First-principles data

clean Cu(111), reaction SiH2(NEt2)2 → SiH(NEt2)2* + H* (SiH2(NEt2)2 = bis(diethylamino)silane) at a full inhibitor layer of butanethiol (bound by BuSH → C4H9S* + ½ H2; 6.1 per nm²), cell footprint 1.48 nm², gas pressure set to 10 Pa by transition-state theory on rev-vdW-DF2//r²SCAN+rVV10 (remark: not checked against measurements; a surface atom is drawn up, over an unknown barrier; from a constrained structure, not a true saddle; its electronic state is in doubt; the final products' energy is unknown; with estimated vibrations) → log₁₀ of the net reaction rate per surface site (s⁻¹) at 150 °C, side reactions ignored -39.7, log₁₀ of the net reaction rate per surface site (s⁻¹) at 250 °C, side reactions ignored -32.7, log₁₀ of the net reaction rate per surface site (s⁻¹) at 350 °C, side reactions ignored -27.8
clean W(110), reaction Hf(NMe2)4 → C8H23HfN4* + H* (by C-H scission; Hf(NMe2)4 = tetrakis(dimethylamido)hafnium) at a full inhibitor layer of (dimethylamino)dimethyl(octyl)silane (bound by SiMe2(nOct)(NMe2) → SiC11H26N* + CH3*; 1.3 per nm²), 1.48 nm² supercell by optB88-vdW//r²SCAN+rVV10 (remark: not checked against measurements) → ΔE‡ relative to the separated reactants 0.07 eV, change in transition-state energy on inhibition, inhibited minus uninhibited, most favourable site on each surface 3.00 eV
amorphous MoO3 with 4.1 OH per nm² (a model of molybdenum's native oxide), reaction [C5H4N]H* + Ru(EtCp)2 → [C5H4N]Ru(EtCp)* + EtCpH (Ru(EtCp)2 = bis(ethylcyclopentadienyl)ruthenium) at a full inhibitor layer of pyridine (bound by pyridine → C5H4N* + H*; 2.0 per nm²), less one molecule per cell,, 1.46 nm² cell, gas at 10 Pa by transition-state theory on optB88-vdW//r²SCAN+rVV10 (remark: not checked against measurements; a structure isn't fully relaxed; from a constrained structure, not a true saddle; one patch of a glass that a learned potential made; the separated products may be too high; with estimated vibrations) → log₁₀ of the net reaction rate per surface site (s⁻¹) at 150 °C, side reactions ignored -24.0, log₁₀ of the net reaction rate per surface site (s⁻¹) at 250 °C, side reactions ignored -19.6, log₁₀ of the net reaction rate per surface site (s⁻¹) at 350 °C, side reactions ignored -16.6
amorphous WO3 with 4.1 OH per nm² (a model of tungsten's native oxide), carrying the product of O-H* + Ru(dmbd)(CO)3 → O-Ru(CO)3(dmbd·H)*, reaction Ru(CO)3(dmbd·H)* + H2 → Ru(CO)2(dmbd·H)(H2)* + CO, cell footprint 1.46 nm², gas pressure set to 10 Pa by transition-state theory on optB88-vdW//r²SCAN+rVV10 (remark: not checked against measurements; one patch of a glass that a learned potential made; with estimated vibrations) → Ea,des of the gaseous product at 250 °C (Arrhenius) 0.24 eV, log10 k in s⁻¹ for the product desorption step at 250 °C 11.0
bare a-HfO2, tetrakis(dimethylamido)hafnium adsorbed on a full inhibitor layer of butanethiol (bound by BuSH → C4H9S* + H*; 0.8 per nm²), 1.19 nm² supercell by rev-vdW-DF2//r²SCAN+rVV10 (remark: not checked against measurements; one patch of a glass that a learned potential made) → non-dissociative adsorption energy (negative if bound) -2.65 eV
Si(100) (2×1) reconstructed surface with every dimer atom capped by one H, reaction Mo(NtBu)2(NMe2)2 → MoC12H30N4(H)* (in which the surface's Si-H bond parts, with what it took from the surface in brackets; Mo(NtBu)2(NMe2)2 = bis(tert-butylimido)bis(dimethylamido)molybdenum), 2.36 nm² supercell by rev-vdW-DF2//r²SCAN+rVV10 (remark: r2SCAN+rVV10 missed its lab check on barriers; from a constrained structure, not a true saddle) → activation barrier from the adsorbed state 0.41 eV, ΔE‡ relative to the separated reactants -0.22 eV
a-SiO2 (4.1 OH/nm²), reaction O-[C3H9Si]* + TiBr4 → O-TiBr3* + [C3H9Si]Br at a full inhibitor layer of (dimethylamino)trimethylsilane (bound by SiMe3(NMe2) + H* → SiC3H9* + C2H7N; 2.8 per nm²), 1.45 nm² supercell by r²SCAN+rVV10 (remark: one patch of a glass that a learned potential made; the slab has a lower form) → Bader atomic charge of the O atom taking part in the reaction, at the transition state -1.50 e, Bader atomic charge of the Si atom taking part in the reaction, at the transition state 2.79 e, Bader atomic charge of the Ti atom taking part in the reaction, at the transition state 1.98 e, Bader atomic charge of the Br atom taking part in the reaction, at the transition state -0.54 e
wurtzite CoO(0001) with 5.7 bridging OH per nm² (a model of cobalt's native oxide), carrying the product of MoOF4 → MoOF3* + F*, H2 adsorbed, 1.40 nm² cell by HSE06-D3(BJ)//r²SCAN+rVV10 (remark: not checked against measurements; the precursor's own reaction is doubtful) → non-dissociative adsorption energy (negative if bound) -0.11 eV
clean Pt(111), reaction Ru(tmm)(CO)3 → C7H5O3Ru* + H* (by C-H scission; Ru(tmm)(CO)3 = tricarbonyl(trimethylenemethane)ruthenium) at a full inhibitor layer of pyridine (bound by pyridine → C5H4N* + ½ H2; 4.2 per nm²), 1.67 nm² supercell by r²SCAN+rVV10 (remark: the inhibitors move aside, over an unknown barrier) → reacting C-H distance at the transition state 1.59 Å, reacting H-Pt distance at the transition state 1.61 Å, reacting C-Pt distance at the transition state 2.08 Å
bare Ru(0001), reaction Ru(EtCp)2 → C14H17Ru* + H* (by C-H scission; Ru(EtCp)2 = bis(ethylcyclopentadienyl)ruthenium) at a full inhibitor layer of imidazole (bound by imidazole → C3H3N2* + ½ H2; 4.4 per nm²), 1.57 nm² cell, gas at 10 Pa by transition-state theory on r²SCAN+rVV10 (remark: not checked against measurements; assumes that the H is carried off; the inhibitors move aside, over an unknown barrier; the top may be a constrained point on the way into the layer; with estimated vibrations) → log₁₀ of the net reaction rate per surface site (s⁻¹) at 150 °C, side reactions ignored -16.2, log₁₀ of the net reaction rate per surface site (s⁻¹) at 250 °C, side reactions ignored -13.4, log₁₀ of the net reaction rate per surface site (s⁻¹) at 350 °C, side reactions ignored -11.5
amorphous Si3N4 with 4.3 NH2 and 4.3 NH per nm², H2O adsorbed on a full inhibitor layer of butyltrihydroxysilane (bound by Si(nBu)(OH)3 + NH2* → SiC4H11O3* + NH3; 3.4 per nm²), 1.16 nm² cell by ωB97M-V//r²SCAN+rVV10 (remark: r2SCAN+rVV10 missed its lab check on layers' densities and losses; one patch of a glass that a learned potential made; the slab has a lower form) → non-dissociative adsorption energy (negative if bound) -0.46 eV
bare NiSi(010), in the setting Pnma, whose b is the shortest axis, reaction [C4H9S]* + Hf(NMe2)4 → NMe2* + [C4H9S]Hf(NMe2)3 (Hf(NMe2)4 = tetrakis(dimethylamido)hafnium) at a full inhibitor layer of butanethiol (bound by BuSH → C4H9S* + H*; 4.4 per nm²), less one molecule per cell,, 1.13 nm² cell, gas at 10 Pa by transition-state theory on optB88-vdW//r²SCAN+rVV10 (remark: not checked against measurements; from a constrained structure, not a true saddle; other bonds change too; the reference layer relaxed to a lower form; the slab has a lower form; with estimated vibrations) → decadic logarithm of the reverse reaction rate constant, k in s⁻¹, at 250 °C -9.8
clean Mo(110), reaction Hf(MeCp)2Me2 → Hf(MeCp)Me2* + MeCp* (Hf(MeCp)2Me2 = dimethylbis(methylcyclopentadienyl)hafnium), cell footprint 1.12 nm², gas pressure set to 10 Pa by transition-state theory on rev-vdW-DF2//r²SCAN+rVV10 (remark: this method missed its lab check on sticking probabilities; a higher saddle may lie on the way; crowded by its periodic images; the adsorbed molecule has a nearly broken bond; the saddle covers only part of the step; the saddle may be that of another motion; with estimated vibrations) → common logarithm of the forward reaction rate coefficient (per second, from the adsorbed state) at 250 °C 12.1
Si0.5Ge0.5(100)-(2×1), with one H on each dimer atom, reaction Si-H* + SiCl4 → Si-Cl* + SiHCl3, 1.22 nm² cell by rev-vdW-DF2//r²SCAN+rVV10 (remark: r2SCAN+rVV10 missed its lab check on barriers; one random arrangement of the alloy) → activation barrier from the adsorbed state 1.46 eV, ΔE‡ relative to the separated reactants 1.16 eV
model ruthenium native oxide, disordered RuO2 on Ru(0001), OH density 3.8 per nm², reaction AlMe3 → AlMe2* + Me* (AlMe3 = trimethylaluminium), 1.57 nm² supercell by rev-vdW-DF2//r²SCAN+rVV10 (remark: not checked against measurements; its electronic state is in doubt; one patch of a glass that a learned potential made) → reaction energy to the adsorbed products, relative to the separated reactants -2.11 eV
bare TiN(100) surface, Mo(CO)6 adsorbed on a full inhibitor layer of octylphosphonic acid (bound by OctPO3H2 → PC8H18O3* + ½ H2; 5.0 per nm²), cell footprint 1.78 nm², gas pressure set to 10 Pa by transition-state theory on r²SCAN+rVV10 (remark: not checked against measurements; with estimated vibrations) → log10(θ) at adsorption-desorption equilibrium for the intact molecule, 250 °C, reactions ignored -8.1
bare Co(0001), reaction [C2H5O]* + MoCl5 → Cl* + [C2H5O]MoCl4* at a full inhibitor layer of ethanol (bound by EtOH → C2H5O* + ½ H2; 5.4 per nm²), less one molecule per cell,, 1.47 nm² cell, gas at 10 Pa by transition-state theory on rev-vdW-DF2//r²SCAN+rVV10 (remark: not checked against measurements; from a constrained structure, not a true saddle; its electronic state is in doubt; the reference layer relaxed to a lower form; with estimated vibrations) → Arrhenius activation energy at 400 °C, relative to the adsorbed state 1.24 eV, common logarithm of the forward reaction rate coefficient (per second, from the adsorbed state) at 400 °C 3.9, decadic logarithm of the reverse reaction rate constant, k in s⁻¹, at 400 °C -0.6, log10 of the gross forward rate per site in s⁻¹ at 400 °C, not corrected for the reverse reaction 3.7
bare cubic TaN(100), distorted, reaction Hf(OiPr)4 → C12H27HfO4* + H* (by C-H scission, on the surface's metal atoms; Hf(OiPr)4 = tetraisopropoxohafnium), 1.54 nm² supercell by r²SCAN+rVV10 (remark: a structure isn't fully relaxed; the ideal slab's distortion is peculiar to this cell) → dTS(C–H) of the bond cleaved in the reaction 1.56 Å, lower bound on the saddle-point imaginary frequency 994 cm-1, ZPE contribution to the energy of the transition state measured from the separated reactants -0.11 eV
OH-terminated wurtzite ZnO(0001) with a bridging hydroxyl density of 5.6 nm⁻², reaction C6H6N* + H* → aniline at a full inhibitor layer of aniline (bound by aniline + OH* → C6H6N* + H2O; 4.9 per nm²), 1.44 nm² supercell by transition-state theory on r²SCAN+rVV10 (remark: this method missed its lab check on layers' densities and losses; the polar slab has an unscreened field) → decadic logarithm of the reverse reaction rate constant, k in s⁻¹, at 250 °C 5.9, Ea,des of the gaseous product at 250 °C (Arrhenius) 0.80 eV, log10 of the frequency factor for desorption of the gaseous product in s⁻¹ at 250 °C 17.8, log10 k in s⁻¹ for the product desorption step at 250 °C 10.1